Q: What does DFT-r2SCAN give for PuNiC₂(211) (Amm2)?
A: The surface formation energy is 1.6 J m-2.